Computed values

PBEsol run on rhombohedral SnPbTe2 (11-20) surface [R-3m], film thickness 6.8 Å finished: average distance from each atom to its closest neighbor = 3.076 Å, film thickness (nucleus to nucleus) = 4.310 Å, minimum distance between any two atoms = 3.048 Å
PBEsol run on HfO2 (hafnium dioxide), (100) film, around 12 angstroms thick, outermost oxygen swapped out for selenium finished: average distance from each atom to its closest neighbor = 2.108 Å, distance between the outermost atomic planes = 12.80 Å, distance from a substituent to the closest unsubstituted atom of the slab = 2.532 Å
PBE run on low quartz (silicon(IV) oxide), (0001) slab, film thickness 9.2 Å finished: average distance from each atom to its closest neighbor = 1.596 Å, film thickness (nucleus to nucleus) = 8.402 Å, minimum distance between any two atoms = 1.523 Å
PBE+D3(BJ) run on monoclinic ordered HfSSe0.5Te0.5 [Pm], sheet, 1L finished: average distance from each atom to its closest neighbor = 2.618 Å, distance between the outermost atomic planes = 3.299 Å, cell parameter a = 3.710 Å, b lattice parameter = 6.435 Å
PBE+D3(BJ) run on monoclinic ReMoS4 [Pm], sheet, 3-layer slab finished: average distance from each atom to its closest neighbor = 2.386 Å, distance between the outermost atomic planes = 15.34 Å, average layer spacing d_avg = 6.020 Å
PBEsol run on Cd2Zn3S4Se [R3m], (11-20) surface, 7.9 Å film finished: average distance from each atom to its closest neighbor = 2.347 Å, film thickness (nucleus to nucleus) = 6.681 Å, minimum distance between any two atoms = 2.250 Å
PBE run on FeB-type lanthanum monosilicide (010) surface, film thickness 8.0 Å finished: average distance from each atom to its closest neighbor = 2.765 Å, film thickness (nucleus to nucleus) = 6.189 Å, minimum distance between any two atoms = 2.387 Å
PBEsol run on tetragonal NbS2 (niobium(IV) sulfide) [P42/mnm], (101) slab, film thickness 8.7 Å finished: average distance from each atom to its closest neighbor = 2.353 Å, film thickness (nucleus to nucleus) = 8.448 Å, minimum distance between any two atoms = 2.288 Å
PBEsol run on Zr (zirconium), (0001) film, around 13 angstroms thick, outermost zirconium swapped out for scandium finished: average distance from each atom to its closest neighbor = 3.091 Å, distance between the outermost atomic planes = 10.06 Å, distance from a substituent to the closest unsubstituted atom of the slab = 3.075 Å
LDA run on monoclinic PtCo2Fe (010) surface [C2/m], film thickness 7.7 Å finished: average distance from each atom to its closest neighbor = 2.396 Å, film thickness (nucleus to nucleus) = 6.465 Å, minimum distance between any two atoms = 2.324 Å
PBE run on rhombohedral Al4CuIr (11-20) surface [R-3m], film thickness 6.2 Å finished: average distance from each atom to its closest neighbor = 2.478 Å, film thickness (nucleus to nucleus) = 4.108 Å, minimum distance between any two atoms = 2.461 Å
r2SCAN+rVV10 run on rhombohedral PbPTe3 [R-3], sheet, 1L finished: average distance from each atom to its closest neighbor = 2.576 Å, distance between the outermost atomic planes = 3.745 Å, cell parameter a = 7.413 Å
PBEsol run on monoclinic Bi2Sn6AuPd (001) surface [P2], film thickness 5.9 Å finished: average distance from each atom to its closest neighbor = 2.794 Å, film thickness (nucleus to nucleus) = 3.204 Å, minimum distance between any two atoms = 2.726 Å
PBEsol run on trigonal PtCs2C2 (11-20) surface [P-3m1], film thickness 8.4 Å finished: average distance from each atom to its closest neighbor = 2.136 Å, film thickness (nucleus to nucleus) = 5.615 Å, minimum distance between any two atoms = 1.275 Å
PBEsol run on rhombohedral HgTaS2 (11-20) surface [R-3m], film thickness 6.6 Å finished: average distance from each atom to its closest neighbor = 2.463 Å, film thickness (nucleus to nucleus) = 5.620 Å, minimum distance between any two atoms = 2.288 Å
r2SCAN run on rock salt barium monoselenide (001) surface [Fm-3m], film thickness 6.7 Å finished: average distance from each atom to its closest neighbor = 3.210 Å, film thickness (nucleus to nucleus) = 3.237 Å, minimum distance between any two atoms = 3.210 Å
PBEsol run on Fe2Ni [C2/m], (100) surface, 18.4 Å film finished: average distance from each atom to its closest neighbor = 2.438 Å, film thickness (nucleus to nucleus) = 16.46 Å, minimum distance between any two atoms = 2.407 Å
LDA run on tetragonal Au (gold) [I4/mmm], (100) slab, film thickness 11.9 Å finished: average distance from each atom to its closest neighbor = 2.780 Å, film thickness (nucleus to nucleus) = 10.13 Å, minimum distance between any two atoms = 2.763 Å
LDA run on CoPd [P-3m1], (10-10) surface, 9.1 Å film finished: average distance from each atom to its closest neighbor = 2.436 Å, film thickness (nucleus to nucleus) = 7.652 Å, minimum distance between any two atoms = 2.341 Å
PBE run on B2 FeCo (110) surface, film thickness 6.0 Å finished: average distance from each atom to its closest neighbor = 2.428 Å, film thickness (nucleus to nucleus) = 4.036 Å, minimum distance between any two atoms = 2.391 Å
PBEsol run on trigonal Ni2RuSi6 (10-10) surface [P-3m1], film thickness 13.3 Å finished: average distance from each atom to its closest neighbor = 2.319 Å, film thickness (nucleus to nucleus) = 12.01 Å, minimum distance between any two atoms = 2.216 Å
PBE run on hexagonal TaFeN2 (11-20) surface [P-6m2], film thickness 5.9 Å finished: average distance from each atom to its closest neighbor = 1.966 Å, film thickness (nucleus to nucleus) = 4.368 Å, minimum distance between any two atoms = 1.922 Å
PBE run on rock-salt NaBr [Fm-3m], (110) surface, 10.6 Å film finished: average distance from each atom to its closest neighbor = 2.932 Å, film thickness (nucleus to nucleus) = 8.566 Å, minimum distance between any two atoms = 2.869 Å
PBEsol run on monoclinic ordered MgS0.6Se0.4 (010) surface [Cm], film thickness 4.1 Å finished: average distance from each atom to its closest neighbor = 2.388 Å, film thickness (nucleus to nucleus) = 2.680 Å, minimum distance between any two atoms = 2.361 Å